| Crystal | System | Method | Remark | ¹¹⁵In nuclear quadrupole coupling constant (C_Q) [MHz] |
|---|---|---|---|---|
| amorphous InGaZnO4 | In atom (bonded to 5 O; 3.08 Å from the defect) at interstitial H (charge -1; as H on metal; nearest metals Zn at 1.6 Å, Ga at 1.8 Å, Ga at 2.7 Å, In at 3.1 Å and Ga at 3.3 Å) | HSE06 on r²SCAN geometries | such values missed their lab check, which had only other elements; a learned potential made the glass; usually not the lowest form at this charge | -229 |
| amorphous phase of In-Ga-Zn-O with 2:2:1 cation stoichiometry | In atom (bonded to 6 O; 3.34 Å from the defect) at interstitial H (charge +1; as a hydroxyl; nearest metals Zn at 2.5 Å, Zn at 2.6 Å, Ga at 2.7 Å, In at 2.7 Å and In at 2.9 Å) | LAK on r²SCAN geometries | such values missed their lab check, which had only other elements; a learned potential made the glass | 116 |